Computed values

At the r2SCAN+rVV10 level, the (110) surface of K4ZnBi2 (space group C2221) shows a surface energy of 0.31 J/m².